Simulation summary

1. VCr2Pt9 [P4/mmm]: r2SCAN Fermi-level density of states 1.18 per eV per atom